Calculated properties

amorphous oxide with a metal composition of In:Ga:Zn = 1:2:1, Ga atom (with a share of the trapped electrons; neighbours O at 1.87, 1.88 and 1.88 Å; nearest metal Ga at 2.40 Å; 2.48 Å from the defect) at an O vacancy holding one H (charge -1; as H on metal; the missing O was bonded to 1 In and 2 Ga; nearest metals Ga at 1.7 Å, Ga at 2.1 Å, Ga at 2.5 Å, In at 3.2 Å and In at 3.4 Å) by LAK ΔSCF on r²SCAN geometries (remark: not checked against measurements; a learned potential made the glass; metals trap two of the electrons, and in HSE06 such forms are almost never as stable as charge +1; includes a lasting rearrangement of the glass; without the cell's charged background, about 0.2 eV higher per unit of positive charge) → core-electron binding energy shift ΔCEBE of Ga 2p from the Ga mean in the defect-free film -0.96 eV
a-In-Ga-O (cation ratio In:Ga = 1:5), Ga atom (neighbours O at 1.78, 1.91 and 1.92 Å; H at 1.59 Å; nearest metal Ga at 2.97 Å; 1.59 Å from the defect) at an O vacancy holding one H (charge +1; as H on metal; the missing O was bonded to 4 Ga; nearest metals Ga at 1.9 Å, Ga at 2.2 Å, Ga at 2.3 Å, Ga at 2.5 Å and Ga at 3.3 Å) by LAK ΔSCF on r²SCAN geometries (remark: not checked against measurements; a learned potential made the glass; without the cell's charged background, about 0.2 eV higher per unit of positive charge) → core-electron binding energy shift ΔCEBE of Ga 2p from the Ga mean in the defect-free film -0.10 eV
amorphous Ga-Zn oxide (Ga:Zn = 1:1), Ga atom (with a share of the trapped electrons; neighbours O at 1.87, 1.90 and 1.93 Å; nearest metal Zn at 2.43 Å; 4.28 Å from the defect) at an O vacancy holding one H (charge -1; as H on metal; the missing O was bonded to 1 Ga and 3 Zn; nearest metals Zn at 1.7 Å, Zn at 1.9 Å, Ga at 2.2 Å, Zn at 2.6 Å and Ga at 3.2 Å) by LAK ΔSCF on r²SCAN geometries (remark: not checked against measurements; a learned potential made the glass; metals trap two of the electrons; without the cell's charged background, about 0.2 eV higher per unit of positive charge) → core-electron binding energy shift ΔCEBE of Ga 2p from the Ga mean in the defect-free film -0.99 eV
amorphous In-Ga-Zn oxide (In:Ga:Zn = 1:3:2), Ga atom (with a share of the trapped electrons; neighbours O at 1.84, 1.90 and 2.18 Å; H at 1.84 Å; nearest metal Ga at 2.38 Å; 1.49 Å from the defect) at an O vacancy holding one H (charge -1; as H on metal; the missing O was bonded to 2 Ga and 1 Zn; nearest metals Ga at 1.5 Å, Ga at 1.7 Å, Zn at 2.3 Å, Ga at 3.2 Å and Ga at 3.3 Å) by LAK ΔSCF on r²SCAN geometries (remark: not checked against measurements; a learned potential made the glass; metals trap two of the electrons, and in HSE06 such forms are almost never as stable as charge +1; without the cell's charged background, about 0.2 eV higher per unit of positive charge) → core-electron binding energy shift ΔCEBE of Ga 2p from the Ga mean in the defect-free film -0.58 eV
beta-gallium oxide [C2/m], Co_Ga center, charge 0, on the Ga site with 6 O at 1.94 to 2.07 Å, atom: Ga with 4 O at 1.84 to 1.88 Å, 3.4 Å from the defect by r²SCAN ΔSCF (remark: such values missed their lab check, which had only other elements; the ground state's spin is unsure) → gallium 2p core-electron binding energy minus its value at the same site in the defect-free lattice 0.02 eV, Ga 2p core-level shift with respect to the site-averaged pristine bulk value 0.06 eV, initial-state Ga 2p binding-energy shift with respect to the corresponding site in the pristine crystal 0.05 eV, final-state contribution to the Ga 2p core-level shift relative to the same site in the perfect crystal -0.03 eV
amorphous In-Ga-Zn oxide (In:Ga:Zn = 1:4:1), Ga atom (neighbours O at 1.83, 1.83, 1.86 and 1.92 Å; nearest metal Ga at 2.74 Å; 2.32 Å from the defect) at an O vacancy (charge +2; the missing O was bonded to 2 Ga and 1 Zn; nearest metals Ga at 2.3 Å, Zn at 2.4 Å, Ga at 2.6 Å, Ga at 3.5 Å and Ga at 3.6 Å) by LAK ΔSCF on r²SCAN geometries (remark: not checked against measurements; a learned potential made the glass; without the cell's charged background, about 0.2 eV higher per unit of positive charge) → core-electron binding energy shift ΔCEBE of Ga 2p from the Ga mean in the defect-free film 0.39 eV
amorphous In-Ga oxide (In:Ga = 1:2), Ga atom (neighbours O at 1.79, 1.83 and 1.88 Å; H at 1.65 Å; nearest metal Ga at 2.96 Å; 1.65 Å from the defect) at an O vacancy holding two H (charge +2; as one H on metal and a hydroxyl; the missing O was bonded to 2 Ga; nearest metals Ga at 1.8 Å, Ga at 2.0 Å, Ga at 2.7 Å, In at 3.3 Å and In at 3.5 Å) by r²SCAN ΔSCF (remark: not checked against measurements; a learned potential made the glass; without the cell's charged background, about 0.2 eV higher per unit of positive charge) → core-electron binding energy shift ΔCEBE of Ga 2p from the Ga mean in the defect-free film 0.53 eV
Al2O3/Al0.25Ga0.75N(0001), Ga atom (bonded to 4 N at 1.86 to 2.00 Å; 1.9 Å from the defect's centre; 1.6 Å into the Al0.25Ga0.75N from the interface at the N face (000-1) of Al0.25Ga0.75N) at an N dangling bond (backed by three Ga) (charge -1; 1.0 Å into the Al0.25Ga0.75N from the interface at the N face (000-1) of Al0.25Ga0.75N) in a stack by HSE06 ΔSCF (remark: atoms' shifts narrowly missed their lab check; one small model of the interface; the glass has partly ordered) → Ga 2p BE shift vs. the same atom without the defect -0.95 eV
β-phase Ga2O3(-201) with an amorphous Al2O3 overlayer, Ga atom (bonded to 4 O at 1.81 to 2.19 Å; 3.0 Å from the defect's centre; 4.3 Å into the β-Ga2O3 from the interface) at an O vacancy (charge +2; 3.1 Å into the β-Ga2O3 from the interface) in a stack by HSE06 ΔSCF (remark: atoms' shifts narrowly missed their lab check; one small model of the interface; the glass has partly ordered) → Ga 2p BE shift vs. the same atom without the defect 1.18 eV